First-principles data

r2SCAN+rVV10 predicts that the Ni₂InGa₂(101̄0) surface (space group P3̄m1) (11.0 Å film) has a density of states within about 0.2 eV of the Fermi level of 0.431 states/eV per atom.
hybrid DFT (HSE06) gives Ti_In (site 1 of 3) in In₇Te₁₀ (space group R32) (1 in 14) (remark: doubtful) a theoretical widest gap near the Fermi level of 1.356 eV.
PET-MAD-S 1.6 (machine-learned potential) gives B4As3P (space group P63mc) a formation energy of -0.17 eV/atom.
hybrid DFT (HSE06) predicts that Pd2AgAuZn (space group Cmcm) has a formation energy of -0.42 eV/atom.